transition-state theory on HSE06-D3(BJ)//r²SCAN+rVV10 run on (2×1)-reconstructed Si(100) surface with each dimer atom capped by a single H, etch step (*O)2(*SiH)SiF + HF(g) + H2O(g) → (*O)(*SiH)SiF2 + *OH + H2O(g) (HF breaking the Si-O back bond, with H2O as the proton's relay; O inserted in two of its back bonds), lateral cell size: 1.18 nm² (remark: r2SCAN+rVV10 missed its lab check on barriers) finished: log10 of the rate constant of crossing the barrier in s⁻¹ (from the adsorbed state, 25 °C) = -1.7, log10 of the rate constant of crossing the barrier in s⁻¹ (from the adsorbed state, 250 °C) = 3.9, log10 of the rate constant of crossing the barrier in s⁻¹ (from the adsorbed state, 600 °C) = 6.8
transition-state theory on HSE06-D3(BJ)//r²SCAN+rVV10 run on SiO₂(101) surface (α-cristobalite) bearing 4.9 OH/nm² as single silanols, reaction O-AlMe(OiPr)* + H2O + H2O → O-Al(OH)(OiPr)* + CH4 + H2O (co-reactant's ligand exchange; following O-H* + AlMe2(OiPr) → O-AlMe(OiPr)* + CH4; the grafted Al is bonded to one O and one OH of the surface), 1.63 nm² simulation cell (remark: r2SCAN+rVV10 missed its lab check on barriers) finished: log10 of the rate constant of crossing the barrier in s⁻¹ (from the adsorbed state, 100 °C) = -2.4, log10 of the rate constant of crossing the barrier in s⁻¹ (from the adsorbed state, 200 °C) = 0.6, log10 of the rate constant of crossing the barrier in s⁻¹ (from the adsorbed state, 300 °C) = 2.6, log10 of the rate constant of crossing the barrier in s⁻¹ (from the adsorbed state, 400 °C) = 4.0
transition-state theory on HSE06-D3(BJ)//r²SCAN+rVV10 with a ωB97M-V cluster correction run on H-covered Si(001)-2×1, with its top layer of Ge, reaction H* + H* → H2(g) (recombinative desorption) with one atom from each of two neighbouring top atoms that aren't dimerised (GeH-H and GeH-H), 2.36 nm² simulation cell (remark: r2SCAN+rVV10 missed its lab check on barriers; a lower path may exist) finished: log10 of the rate constant of crossing the barrier in s⁻¹ (400 °C) = -2.5, log10 of the rate constant of crossing the barrier in s⁻¹ (600 °C) = 1.4, log10 of the rate constant of crossing the barrier in s⁻¹ (800 °C) = 3.8, log10 of the rate constant of crossing the barrier in s⁻¹ (1000 °C) = 5.5
transition-state theory on r²SCAN+rVV10 run on clean Cu(111), reaction AlMe3 → AlMe2* + Me* (dissociative adsorption), 0.88 nm² simulation cell (remark: this method missed its lab check on barriers) finished: log10 of the rate constant of crossing the barrier in s⁻¹ (from the adsorbed state, 100 °C) = 10.6, log10 of the rate constant of crossing the barrier in s⁻¹ (from the adsorbed state, 200 °C) = 11.1, log10 of the rate constant of crossing the barrier in s⁻¹ (from the adsorbed state, 300 °C) = 11.4, log10 of the rate constant of crossing the barrier in s⁻¹ (from the adsorbed state, 400 °C) = 11.6
transition-state theory on r²SCAN+rVV10 run on Ge(001)-(2×1):H, reaction H* + H* → H2(g) (recombinative desorption) with one atom from each of two neighbouring top atoms that aren't dimerised (GeH-H and SnH-H), 2.56 nm² simulation cell (remark: this method missed its lab check on barriers; a lower path may exist) finished: log10 of the rate constant of crossing the barrier in s⁻¹ (300 °C) = -0.6, log10 of the rate constant of crossing the barrier in s⁻¹ (400 °C) = 1.6, log10 of the rate constant of crossing the barrier in s⁻¹ (500 °C) = 3.2
transition-state theory on rev-vdW-DF2//r²SCAN+rVV10 run on α-AlF3(11-20), ligand transfer F* + Si(CH3)4 → CH3* + SiF(CH3)3, which hands CH3 to a top Al atom (originally bonded to 5 F), 1.39 nm² cell (remark: r2SCAN+rVV10 missed its lab check on barriers) finished: log10 of the rate constant of crossing the barrier in s⁻¹ (from the adsorbed state, 150 °C) = 0.0, log10 of the rate constant of crossing the barrier in s⁻¹ (from the adsorbed state, 250 °C) = 2.3, log10 of the rate constant of crossing the barrier in s⁻¹ (from the adsorbed state, 350 °C) = 4.0